| crystal | symmetry | case | functional | result |
|---|---|---|---|---|
| (0 1 0)-oriented B6 Hf5 surface | Cmmm | - | r2SCAN | H adsorption energy (r2SCAN) -0.95 eV; Cl adsorption energy (r2SCAN) -2.93 eV; r2SCAN adsorption energy of H relative to that of Cl 1.98 eV |
| As1 S1 Sc2 | R-3m | temperature: 1800 | PET-MAD, by classical dynamics at 300 K | linear thermal expansion coefficient at 300 K from molecular dynamics with a universal interatomic potential 13.0 ×10⁻⁶ K⁻¹ |
| Mg12 Nd1 | I4/mmm | - | r2SCAN | shear modulus μ 32 GPa; elastic modulus (E) 75 GPa |
| Al8 O28 Pd1 Si7 | P1 | - | r2SCAN | maximum on-site magnetic moment 0.14 μ_B; net magnetization 0.00 T; energy by which FM order is favored over the best competing order 1 meV per magnetic atom |
| ordered W<sub>0.25</sub>Mo<sub>0.75</sub>SbOF<sub>9</sub> | P1 | - | r2SCAN+rVV10 | shear modulus μ 10 GPa; elastic modulus (E) 25 GPa |
| Ti3ON | Imm2 | - | r2SCAN | V/N 11.2 Å3/atom |
| BaSrGdBiO6 | P-1 | (-112) surface | r2SCAN+rVV10 | surface energy γ 1.27 J/m^2 |
| ScOI | C2/m | - | the RPA on parting layers (on PBEsol's orbitals, with r2SCAN+rVV10's spacing and relaxation) | RPA exfoliation energy 8.6 meV/Å^2 |
| Ga1 Ni8 | I4/mmm | - | r2SCAN | V/N 10.8 Å3/atom |
| Si2ON2 | Cmc21 | interstitial Pd | r2SCAN, against HSE06's band edges | donor level below the CBM 4.07 eV; acceptor level above the VBM 5.37 eV; deepest defect level measured from the nearest band edge 2.53 eV |
| Nb8 Ta1 | I4/mmm | - | PBEsol | formation energy 0.00 eV per atom |
| Mg7HgCd16S24 | Pm | (11-1) surface | r2SCAN | surface energy γ 0.47 J/m^2 |
| Br6 Gd1 K1 Na2 | R3 | - | r2SCAN+rVV10 | bulk modulus B<sub>0</sub> 20 GPa |
| Ru16N | P-3m1 | no spin | r2SCAN | formation energy 0.10 eV per atom |
| ordered Ta<sub>0.5</sub>Nb<sub>0.5</sub>C | R-3m | - | r2SCAN | elongation of the Wulff shape 1; particle flatness (Wulff model) 1; largest {hkl} Wulff area fraction 100 %; area-weighted mean surface energy from the Wulff construction 1.623 J/m^2; formation energy at a particle size of 5 nm -0.500 eV per atom; Wulff crystal sphericity 0.81 |
| K2Cu2ThSe4 | C2/m | - | HSE06 | calculated E<sub>gap</sub> 1.61 eV |